When AgAu4Pt(010) (Cmc21) (14.8 Å thick film) is calculated with hybrid DFT (HSE06) (remark: doubtful: it includes the strain energy of another functional's geometry), the surface energy is 0.97 J/m². We ran r2SCAN+rVV10 on the neutral Cu_{Si} defect in MnCu2SiS4 (I-42m) (vs. pure elements, 32 atoms/cell) and found that its formation energy is 1.98 eV.